Computed values

r2SCAN+rVV10 gives Cs4Zr5O12 in R-3m a theoretical least direct gap of 4.03 eV.